| Formula | Symmetry | Method | E<sub>form</sub> [eV atom⁻¹] |
|---|---|---|---|
| C<sub>11</sub>H<sub>8</sub>Fe<sub>2</sub>O<sub>7</sub>S<sub>2</sub> | P-1 | r2SCAN+rVV10 | -0.42 |
| Y6CuTe5 | C2/m | r2SCAN+rVV10 | -1.38 |
| Zr<sub>2</sub>Nb<sub>3</sub>W | R-3m | r2SCAN meta-GGA | 0.02 |
| La<sub>6</sub>RuBr<sub>10</sub> | P-1 | r2SCAN+rVV10 | -1.90 |